formula	case	method	remark	result
interstitial F near the interface of SiO2 on Si(001) (model 2)	1.3 Å into the Si from interface 1, bonded to 2 Si at charge +1, bonded to 1 Si at charge -1, Fermi level at the VBM of Si, against F2 molecules	hybrid DFT (HSE06)	one site in one model; includes a wider rearrangement of the stack; its rebonding leaves an atom further out short of a bond; the defect moves or rebonds away from this site; its depth differs with its charge; not checked against measurements	defect formation energy in charge state -1 -2.78 eV
dissociation Si$_{3}$H$_{8}$* → SiH$_{3}$SiH$_{2}$SiH$_{2}$* + H* on the mixed Ru/Si-terminated RuSi(110) surface (CsCl structure) precovered with 3.1 PF$_{3}$ per nm²	surface cell area 0.97 nm²	rev-vdW-DF2	this method missed its lab check on clean surfaces' barriers; an adsorbate has partly split; the top lies below the separated reactants or products	E$_{a}$,rev (from separately adsorbed products) 0.31 eV
ferroelectric orthorhombic (Pca2_1) Hf$_{0.5}$Zr$_{0.5}$O$_{2}$(111) sandwiched between short-circuited Pt(111) electrodes	6 cation planes thick, ordered alloy, fcc Pt strained to fit the film, abrupt single-domain model, polarization counted from cubic fluorite, with Y in place of all the outermost cations and 1/2 O removed for each outermost cation at its top interface	RPBE on r2SCAN+rVV10 geometries	not checked against measurements; an electrode reconstructed; such voltages were far off in lab checks, mostly with the wrong sign	built-in voltage V$_{bi}$ (top minus bottom electron barrier, D = 0) 0.71 V
rutile TiO$_{2}$ with 1 Sr_Ti and 1 V_O per 12-f.u. cell	space group P1, lowest-energy configuration sampled, fully relaxed at zero pressure, a ≤ b in the parent rutile frame	DFT (LDA)	not checked against measurements; the rutile cell is probably only metastable; the rutile cell is partly reconstructed; the rutile cell can't hold a distortion that may lower it; undoped rutile TiO2 comes out much too soft; includes local shifts around the defects	polar displacement parallel to a averaged over titanium sites 0.220 Å; mean Ti polar displacement along the b axis 0.046 Å; average polar shift of Ti in the c direction 0.075 Å
Ga-doped wurtzite CdS (P6₃mc) with 6.25% of the Cd sites replaced by Ga (1.2×10²¹ cm⁻³)	periodic impurity array (q = 0), undoped r2SCAN+rVV10 latt. params., w/o SOC	LAK on r2SCAN geometries	not checked against measurements	conduction band edge shift ΔE$_{c}$ on doping (lowest split level) -0.263 eV; Bloch spectral weight of the lowest-lying level of the split CB edge 85 %; doping-induced shift of the second-lowest level of the split conduction band edge 0.781 eV; spectral weight of the second-lowest level of the split conduction band edge 13 %
reaction chd* → cyclo[CH2CHCHCHCHCH]* + H* on Ru(0001) precovered with 1.3 PhEt per nm²	1.59 nm² cell, PhEt: ethylbenzene, chd: 1,3-cyclohexadiene	optB88-vdW//rev-vdW-DF2	the same calculation in rev-vdW-DF2 missed its lab check on clean surfaces' barriers; the clean surface's cell may differ in width	ΔΔE_TS (covered − clean, each vs. gas phase) 0.37 eV
shorted metal-ferroelectric-metal structure of Pca2_1 HfO$_{2}$(111) with Ru(0001) as top and bottom electrodes	6 cation planes thick, hcp Ru strained to fit the film, abrupt single-domain model, polarization counted from cubic fluorite, polarized from bottom to top, with one O vacancy just under cation plane 2 from the bottom (by its place in the cubic fluorite), on a site that is fourfold in the bulk, one per 45 Å², neutral cell	PBEsol on r2SCAN+rVV10 geometries	not checked against measurements; includes a local reversal of the film's polarization	vacancy creation energy referred to O$_{2}$ at 0 K, with no correction 6.00 eV
O vacancy near the interface of SiO$_{2}$ on the polar faces of Al$_{0.25}$Ga$_{0.75}$N	5.9 Å into the amorphous SiO2 from interface 1, the metal face, (0001), of Al0.25Ga0.75N against SiO2, total charge +1, reaction: among the atoms of Si-H-Si, a step that breaks O-Si and Si-H and forms Ga-O and O-H	r2SCAN + harmonic transition-state theory	one path at one site in one model; a more direct path may be much lower; may include a change elsewhere in the stack; only H's modes are counted; no tunnelling; not checked against measurements	k$_{f}$,H/k$_{f}$,D at 125 °C 2.6; k$_{f}$,H/k$_{f}$,D at 400 °C 1.9; k$_{H}$/k$_{D}$ for the reverse reaction at 125 °C 4.2; k$_{H}$/k$_{D}$ for the reverse reaction at 400 °C 2.4